According to r2SCAN, a (110) slab of YAgSe2 (P-421m) (outermost layer a half-occupied layer of Ag, subsurface Se, from the bulk band edges) has a VBM depth below vacuum of 5.60 eV.
At the r²SCAN+rVV10 level, the (100) surface of WO(SO4)2 (P21/c) (ending in O over O, from the bulk band edges) shows a VBM depth below vacuum of 9.43 eV.
According to r2SCAN, a (101) slab of monocalcium aluminate (CaAl2O4) (P21/m) (outermost layer AlO, subsurface AlO3, from the bulk band edges) has a VBM depth below vacuum of 5.97 eV.
At the HSE06 level, a (010) slab of C2H5KN3O3PS2 (P-1) (outermost layer H, subsurface HO, from the bulk band edges) shows a VBM depth below vacuum of 6.21 eV.
According to HSE06, a (10-11) slab of AgScSe2 (P-3m1) (outermost layer a half-occupied layer of Ag, subsurface Se, from the bulk band edges) has a VBM depth below vacuum of 5.74 eV.
At the HSE06 level, a (100) slab of potassium perbromate (KBrO4) (Pnma) (outermost layer O, subsurface K, from the bulk band edges) shows a VBM depth below vacuum of 8.44 eV.
At the HSE06 level, the (210) surface of LiH2PO3 (Pna21) (ending in LiH3O2 over O, from the bulk band edges) shows a VBM depth below vacuum of 8.63 eV.
According to HSE06, a (011) slab of KLi2BO3 (Pnma) (outermost layer K, subsurface Li and O, from the bulk band edges) has a VBM depth below vacuum of 3.63 eV.